Simulation summary

We ran PBEsol on HSE06 geometries on the Nb_Hf-S_O associate in monoclinic hafnia (charge 0, spin 1/2, on the O site with 3 Hf at a mean 2.08 Å, about C1 symmetry, nucleus: Nb with 6 O at 2.09 to 2.23 Å and 1 S at 2.31 Å, part of the defect and with the most spin) (remark: transition-metal guests' couplings missed their lab check; the orbital term is left out, and may be large) and found that its axial part (A∥ − A_iso)/2 of the niobium-93 hyperfine tensor is -77.6 MHz.